Simulation summary

Formula	Symmetry	System	Method	Remark	Result
ZnSe	F-43m	P on Se's site at the intrinsic stacking fault on (111), charge -1	DFT (r2SCAN)	-	Q_Bader(P), site nearest the fault plane -0.91 e; d_min(P–X) at the site nearest the fault plane, X = any neighboring atom 2.287 Å; net atomic charge of P from Bader analysis, far from the fault -0.90 e; P nearest-neighbour distance far from the fault plane 2.284 Å
ZB InP	-	Sb_In defect, charge 0, atom: P with 3 In at 2.57 Å and 1 Sb at 2.65 Å, 2.7 Å from the defect	DFT (r2SCAN)	-	ground-state Bader charge of P -0.81 e; Δq_Bader(P) relative to the pristine bulk 0.01 e
W	Im-3m, No. 229	substitutional P on the W site at the maximum of the generalized stacking fault energy (GSFE) curve for 1/2[11-1] slip on the (112) plane	DFT (r2SCAN)	-	Q_Bader(P), site nearest the fault plane -1.05 e; d_min(P–X) at the site nearest the fault plane, X = any neighboring atom 2.534 Å; net atomic charge of P from Bader analysis, far from the fault -0.93 e; P nearest-neighbour distance far from the fault plane 2.728 Å; V_rel (far from the fault) -3.9 Å^3
gaseous phosphorus pentafluoride (PF5)	-	P atom (bonded to 5 F), isolated molecule	r2SCAN on r2SCAN+rVV10 geometries	-	ground-state Bader charge of P 3.90 e; Q_Bader of P (final state, incl. core-hole charge) 3.83 e
4H-SiC	-	C_Si-P_Si complex, 4H polytype, charge +1, on the Si site with 4 C at 1.88 to 1.89 Å, atom: P with 4 C at 1.81 to 1.87 Å, part of the defect	DFT (r2SCAN)	-	ground-state Bader charge of P 2.15 e
beta-Si3N4	-	P_Si-H_i complex, charge 0, atom: P with 3 N at 1.73 to 1.79 Å, part of the defect	DFT (r2SCAN)	-	ground-state Bader charge of P 1.95 e
MoSi2	I4/mmm	P on Si's site at the stacking fault on (110), with a shift of 1/4[1-11]	DFT (r2SCAN)	-	Q_Bader(P), site nearest the fault plane -0.78 e; d_min(P–X) at the site nearest the fault plane, X = any neighboring atom 2.525 Å; net atomic charge of P from Bader analysis, far from the fault -0.76 e; P nearest-neighbour distance far from the fault plane 2.552 Å; V_rel (far from the fault) -0.6 Å^3
Ir	Fm-3m, No. 225	phosphorus hopping between interstitial positions, at the highest saddle for diffusion in three dimensions, P next to 4 Ir	DFT (r2SCAN)	-	P Bader charge 1.22 e; P Bader volume 7.7 Å^3
GaAs	F-43m	P on As's site at the coherent twin boundary on (111), a rotation twin, charge 0	r2SCAN (VASP)	-	Q_Bader(P), site nearest the fault plane -0.8 e; closest phosphorus–gallium contact at the position nearest the plane of the fault 2.394 Å; P off-site displacement (site nearest the fault plane) 0.00 Å; net atomic charge of P from Bader analysis, far from the fault -0.8 e; shortest P–Ga bond length far from the fault 2.393 Å; off-center displacement of P far from the fault 0.00 Å
alpha-quartz SiO2	P3_221, No. 154	F_O-P_Si complex, charge 0, atom: P with 3 O at 1.60 to 1.64 Å, part of the defect	DFT (r2SCAN)	-	ground-state Bader charge of P 2.30 e
zinc-blende GaP	F-43m	P on Ga's site, charge 0, atom: P with 3 Ga at 2.32 Å, 2.2 Å from the defect	DFT (r2SCAN)	-	ground-state Bader charge of P -0.76 e; Δq_Bader(P) relative to the pristine bulk 0.04 e
Cu	Fm-3m	cleavage through a sheet of P on Cu sites in the (111) plane, 4.52 P per nm² or 1 per 4 primitive cells of the plane, neutral cell, cut between atomic planes 2.06 Å apart, with P in the crystal before cleaving	DFT (r2SCAN)	-	P Bader charge -0.53 e; shortest P-Cu interatomic distance 2.529 Å; dilation normal to the plane of the sheet 0.02 Å
sinoite (Si2N2O)	-	P_Si defect, charge -1, atom: P with 1 O at 1.61 Å and 2 N at 1.76 to 1.78 Å, part of the defect	DFT (r2SCAN)	-	ground-state Bader charge of P 2.10 e
ZnTe	F-43m, No. 216	P_Te at the (111) CTB, a rotation twin, charge -1	DFT (r2SCAN)	-	Q_Bader(P), site nearest the fault plane -0.88 e; d_min(P–X) at the site nearest the fault plane, X = any neighboring atom 2.322 Å; net atomic charge of P from Bader analysis, far from the fault -0.88 e; P nearest-neighbour distance far from the fault plane 2.321 Å
InAs	F-43m, No. 216	P_As at the ISF on the (111) plane, charge 0	r2SCAN (VASP)	-	Q_Bader(P), site nearest the fault plane -0.8 e; closest phosphorus–indium contact at the position nearest the plane of the fault 2.598 Å; P off-site displacement (site nearest the fault plane) 0.00 Å; net atomic charge of P from Bader analysis, far from the fault -0.8 e; shortest P–In bond length far from the fault 2.597 Å; off-center displacement of P far from the fault 0.00 Å
clean RuAl(110) surface	-	P atom (bonded to 2 Ru and 2 Al of the surface) of reacted PCl3 (split into P (on Al and Ru) and 3 × Cl (on Al and Ru)), coverage 1.00 per nm²	r2SCAN on r2SCAN+rVV10 geometries	other products may be lower	ground-state Bader charge of P -0.34 e; Q_Bader of P (final state, incl. core-hole charge) -0.64 e; Bader electrons gained by the adsorbate upon core-hole creation (overestimates the charge transfer) 1.30
gaseous phosphoryl chloride (POCl3)	-	P atom (bonded to O and 3 Cl), isolated molecule	r2SCAN on r2SCAN+rVV10 geometries	-	ground-state Bader charge of P 3.07 e; Q_Bader of P (final state, incl. core-hole charge) 1.99 e
gaseous phosphorus trichloride (PCl3)	-	P atom (bonded to 3 Cl), isolated molecule	r2SCAN on r2SCAN+rVV10 geometries	-	ground-state Bader charge of P 1.60 e; Q_Bader of P (final state, incl. core-hole charge) 1.00 e
clean NiSi(010) surface (indexed in Pnma with b as the shortest axis)	-	P atom (in Cl2P; bonded to 2 Cl, and to 2 Si of the surface) of reacted PCl3 (split into Cl2P (on Ni and Si) and Cl (on Si)), coverage 0.89 per nm²	r2SCAN on r2SCAN+rVV10 geometries	the thin slab distorts; the surface is metastable, as it has a lower form; other products may be lower	ground-state Bader charge of P 0.27 e; Q_Bader of P (final state, incl. core-hole charge) -0.22 e; Bader electrons gained by the adsorbate upon core-hole creation (overestimates the charge transfer) 1.04
bare Si(100) slab with p(2×2) dimer buckling	-	P atom (bonded to 3 H, and to Si of the surface) of intact adsorbed PH3, coverage 0.85 per nm²	r2SCAN on r2SCAN+rVV10 geometries	-	ground-state Bader charge of P 1.28 e; Q_Bader of P (final state, incl. core-hole charge) 0.02 e; Bader electrons gained by the adsorbate upon core-hole creation (overestimates the charge transfer) 0.47
diamond-cubic Ge	-	P_Ge-H_i complex, at the measured lattice, charge 0, atom: P with 3 Ge at 2.38 Å, part of the defect	DFT (r2SCAN)	-	ground-state Bader charge of P -0.56 e
uncovered (111) face of rhodium	-	P atom (bonded to 3 Rh of the surface) of reacted PCl3 (split into P (on Rh) and 3 × Cl (on Rh)), coverage 1.01 per nm²	r2SCAN on r2SCAN+rVV10 geometries	other products may be lower	ground-state Bader charge of P 0.23 e; Q_Bader of P (final state, incl. core-hole charge) -0.21 e; Bader electrons gained by the adsorbate upon core-hole creation (overestimates the charge transfer) 1.44
2H-WSe2	-	N_Se-P_Se complex, 2H polytype, at the measured lattice, charge 0, atom: P with 3 W at 2.40 to 2.43 Å, part of the defect	DFT (r2SCAN)	-	ground-state Bader charge of P -0.57 e